Calculations on the (001) surface of HfTiO4 in P2/c (5.1 Å film) with PBE yield an ionization potential of 6.11 eV.